Ba2Ni3O8Zr2 (space group I4/mmm, no. 139) by DFT-LDA (remark: doubtful) → largest spin moment on one atom 0.036 μB
Lu2CoZrO6 (space group Fm-3m) by HSE06 hybrid DFT → largest spin moment on one atom 0.746 μB
Co6MnPt (space group P4/mmm, no. 123), biaxially strained by +1.5% in the (100) plane, cell otherwise fixed by DFT (PBEsol) (remark: doubtful) → largest spin moment on one atom 2.115 μB
CoMgO2 (space group R-3m, no. 166), at 6 GPa by r2SCAN meta-GGA → largest spin moment on one atom 2.560 μB